First-principles data

crystal, space group, system, method, remark, result
hafnium mononitride, Fm-3m, "C trapped at a vacancy of N, C next to 6 Hf, including the vacancy's formation, C taken from diamond, removed N referred to the pure element", DFT-r2SCAN, not checked against measurements, solution energy (without zero-point energy) 1.03 eV
rhenium, P63/mmc, "F in an interstitial position, most stable site, F next to 4 Re, F taken from HF with release of H2", RPBE on rescaled r2SCAN geometries, not checked against measurements, solution energy (without zero-point energy) 5.18 eV; solution energy (with zero-point energy from r2SCAN) 5.17 eV
amorphous Na2Si2O5 with one added Co atom, -, "charge +1, Fermi level at mid-gap, mean over cells' lowest sites", DD-PBE0 on r2SCAN geometries, not checked against measurements; a learned potential made the glass, solution energy (against a free Co atom) -2.70 eV
Ti2CN, I41/amd, "F trapped at a vacancy of N, F next to 6 Ti, including the vacancy's formation, F taken from F2 gas, removed N referred to the pure element", RPBE on rescaled r2SCAN geometries, not checked against measurements, solution energy (without zero-point energy) -1.26 eV; solution energy (with zero-point energy from r2SCAN) -1.24 eV
HfC, Fm-3m, interstitial Au, optB86b-vdW on r2SCAN geometries, not checked against measurements; it pushes an atom of C off its site, solution energy (against bulk Au) 7.82 eV
an extra Ag atom in organosilicate glass (SiCOH) with one methyl group to each Si, -, "charge -1, Fermi level at mid-gap, mean over cells' lowest sites", DFT-r2SCAN, not checked against measurements; the glass is a bond-switching model, solution energy (against bulk Ag) 3.82 eV; solution energy (against a free Ag atom) 0.95 eV
Ti2N, P42/mnm, "Zn on N's site, rich limits set by the pure elements or spontaneous vacancies, ignoring other compounds", RPBE on r2SCAN geometries, not checked against measurements, "solution energy (Ti-rich, Zn from bulk Zn) 3.08 eV; solution energy (N-rich, Zn from bulk Zn) 6.64 eV"
zirconium disilicide, Cmcm, "P in an interstitial position, most stable site, P taken from PH3 with release of H2", PBEsol on rescaled r2SCAN geometries, not checked against measurements, solution energy (without zero-point energy) 2.81 eV; solution energy (with zero-point energy from r2SCAN) 2.63 eV
diniobium nitride, P-31m, Na in an interstitial position, PBEsol on r2SCAN geometries, not checked against measurements, solution energy (against bulk Na) 7.79 eV
NiSi2, Fm-3m, "Bi on Si's site, rich limits set by the pure elements or spontaneous vacancies, ignoring other compounds", optB86b-vdW on r2SCAN geometries, not checked against measurements, "solution energy (Ni-rich, Bi from bulk Bi) 2.21 eV; solution energy (Si-rich, Bi from bulk Bi) 2.70 eV"
molybdenum mononitride, Pnma, Pt in an interstitial position, DFT-r2SCAN, "not checked against measurements; the perfect host can distort, which makes this less sure; it pushes an atom of N off its site", solution energy (against bulk Pt) 8.10 eV
zirconium mononitride, Fm-3m, substitutional Sb impurity at the N site, RPBE on r2SCAN geometries, not checked against measurements, solution energy (against bulk Sb and N2) 8.60 eV